At the DFT (r2SCAN) level, Au2I4BrCl in Pm shows an enthalpy of formation of -0.2 eV/atom.

At the MACE-MPA-0 (machine-learned potential) level, intermetallic Rh₃PtCu₄ in P2/m, #10 shows an enthalpy of formation of 0.0 eV/atom.

According to DFT (PBEsol), manganese boride (Mn₂B₃) in P6₃/mmc, #194 has an enthalpy of formation of -0.3 eV/atom.

At the vdW-DF-cx level, intermetallic La₂Ag₃Ni in Pmm2, #25 shows an enthalpy of formation of -0.2 eV/atom.

At the DFT (r2SCAN) level, hafnium indium carbide (Hf₄InC₃) in P6₃/mmc, #194 shows an enthalpy of formation of -1.0 eV/atom.

At the hybrid DFT (HSE06) level, cobalt tin chloride (CoSnCl₆) in R3̄, #148 (remark: doubtful: it includes the strain energy of another functional's geometry) shows an enthalpy of formation of -1.0 eV/atom.

According to PET-OMat-S (machine-learned potential), hafnium vanadium silicide (HfVSi) in P6̄2m, #189 has an enthalpy of formation of -0.6 eV/atom.

At the DFT (PBEsol) level, PtSSe in I2₁2₁2₁, #24 shows an enthalpy of formation of 0.1 eV/atom.

According to rev-vdW-DF2, S₃SeSnV in Pm, #6 has an enthalpy of formation of -0.6 eV/atom.

At the DFT-LDA level, BaPtIrSi2 in I-4m2 (remark: doubtful: it includes the strain energy of another functional's geometry) shows an enthalpy of formation of -0.8 eV/atom.

According to WC, MnCu5P in P4/mmm (remark: doubtful: it includes the strain energy of another functional's geometry) has an enthalpy of formation of 0.1 eV/atom.

According to DFT (PBEsol), magnesium tin cadmium selenide (Mg₂SnCdSe₄) in C2/m, #12 has an enthalpy of formation of -0.8 eV/atom.

At the PET-OMat-S (machine-learned potential) level, V7Mo2 in C2/m shows an enthalpy of formation of -0.1 eV/atom.

At the BEEF-vdW level, intermetallic CuIn₅ in P4/mmm, #123 shows an enthalpy of formation of 0.0 eV/atom.

According to BEEF-vdW, Cd₃Se₄Te₄Zn₅ in R3m, #160 (remark: doubtful: it includes the strain energy of another functional's geometry) has an enthalpy of formation of -0.5 eV/atom.

At the DFT-LDA level, SSe₃Sr₄ in P4/mmm, #123 (remark: doubtful: it includes the strain energy of another functional's geometry) shows an enthalpy of formation of -2.1 eV/atom.

At the DFT-LDA level, ilmenite-type AgO₃Sb (remark: doubtful: it relaxed to a cell whose proportions differ from the given one's by over 8%) shows an enthalpy of formation of -1.2 eV/atom.

According to DFT (r2SCAN), Pt10GaPb in Pmmm has an enthalpy of formation of -0.2 eV/atom.

At the WC level, D022 Al₃Nb shows an enthalpy of formation of -0.4 eV/atom.

According to PBEsol+D3, indium gallium aluminum nitride (In₂Ga₃Al₃N₈) in P3m1, #156 (remark: doubtful: it includes the strain energy of another functional's geometry) has an enthalpy of formation of -0.9 eV/atom.

At the SevenNet-0 (machine-learned potential) level, cerium iridium germanide (Ce₂IrGe) in P2₁/m, #11 shows an enthalpy of formation of -0.8 eV/atom.

At the MACE-MPA-0 (machine-learned potential) level, intermetallic PtCuAl₂ in Imm2, #44 shows an enthalpy of formation of -0.5 eV/atom.

According to MACE-MPA-0 (machine-learned potential), intermetallic Pd₆Au₅Ag in P2/m, #10 has an enthalpy of formation of -0.1 eV/atom.

According to LAK, K2Cu in P6/mmm has an enthalpy of formation of 0.4 eV/atom.

According to hybrid DFT (HSE06), intermetallic Mn₂FePtNi₈ in Cm, #8 (remark: doubtful: it includes the strain energy of another functional's geometry) has an enthalpy of formation of -0.3 eV/atom.

At the MACE-MPA-0 (machine-learned potential) level, intermetallic Ni₃Pb₄ in R3̄m, #166 shows an enthalpy of formation of 0.1 eV/atom.

According to hybrid DFT (HSE06), vanadium mercury nitride (V₃HgN₂) in P6₃/mmc, #194 (remark: doubtful: it includes the strain energy of another functional's geometry) has an enthalpy of formation of -0.7 eV/atom.

At the WC level, B₂Ba₂MgO₆ in R3̄m, #166 (remark: doubtful: it includes the strain energy of another functional's geometry) shows an enthalpy of formation of -2.8 eV/atom.

At the r²SCAN+rVV10 level, intermetallic TaW₄Cr₄ in I4/mmm, #139 shows an enthalpy of formation of 0.1 eV/atom.

At the SOGGA level, CGe₁₁Si₂ in R3m, #160 (remark: doubtful: it includes the strain energy of another functional's geometry) shows an enthalpy of formation of 0.2 eV/atom.

At the optB88-vdW level, tin telluride (SnTe₂) in P6₃mc, #186 (remark: doubtful: it relaxed to a cell whose proportions differ from the given one's by over 8%) shows an enthalpy of formation of -0.1 eV/atom.

According to vdW-DF2, PS₂Y₃ in C2/c, #15 (remark: doubtful: it includes the strain energy of another functional's geometry) has an enthalpy of formation of -2.0 eV/atom.